Calculated properties

germanium (Ge), Mn(Ge) center, most stable configuration of each charge state / HSE06 (remark: it may have changed its form) / ΔE_form (-1% strain, uniaxial stress ∥ [110], q = -1, EF at VBM, most stable orientation) -115 meV